DFT results

Crystal & Case & Functional & Remark & net Bader charge of the hafnium atom in the ground state [e] & Atoms-in-molecules (AIM) charge on Hf with the core vacancy present and its charge counted [e] \\
\hline
hydroxyl-covered monoclinic HfO$_{2}$(-111) with OH densities of 2.3 nm⁻² (terminal) and 2.3 nm⁻² (bridging) & surface Hf atom (bonded to 6 O, and to F of the adsorbate; 1.5 Å below the adsorbate-free surface's top heavy atom) beside reacted SiMe3F (split into C3H9Si (on O) and F (on Hf)), surface coverage 0.76 nm⁻² & r2SCAN on r2SCAN+rVV10 geometries & other products may be lower & 2.71 & 2.87 \\